Computed values

| Compound | Symmetry | Functional | Calculated band gap [eV] |
|---|---|---|---|
| Ag4Hg2SeSI4 | Cm | RS-DDH | 2.38 |